At the HISS level, Al5Cu4Ir [C2/m] shows a volume of 14.1 Å³ per atom.
According to PET-OMat-S (machine-learned potential), Al5P4Sb [R3m] has an energy of formation of -0.48 eV per atom.
At the DFT-r2SCAN level, Al2CdO4 [P-42m] shows an elastic constant C33 of 183.2 GPa, an elastic constant C44 of 31.72 GPa and a Poisson's ratio (Hill average) of 0.345.
According to MS-PBEl, VPtGe [P21/m] has an energy of formation of -0.53 eV per atom.
At the DFT-PBEsol level, Ir2MnV [P4/mmm] (remark: doubtful) shows a bulk modulus of 290 GPa.
At the DFT-PBEsol level, Fe5Hf4Sc [P4/mmm] shows a volume of 14.7 Å³ per atom.
At the DFT-HSE06 level, Al5PBi2Sb2 [I-4m2] shows a calculated smallest direct gap of 0.945 eV.
At the HSEsol level, Co2As [I4/mmm] (remark: doubtful) shows a density of states within about 0.4 eV of the Fermi level of 0.310 states/eV per atom.